First-principles data

According to r²SCAN+rVV10, Sr2SiS4 (P21/m, No. 11) has a net magnetization of 0.00 μB/atom.
At the r²SCAN+rVV10 level, Sc4C5 (P2/m, No. 10) shows a net magnetization of 0.00 μB/atom.
According to r2SCAN, Ti4P3 (I-43d, No. 220) has a net magnetization of 0.00 μB/atom.
According to r²SCAN+U, BaTi4O9 (Pmmn) has a net magnetization of 0.00 μB/atom.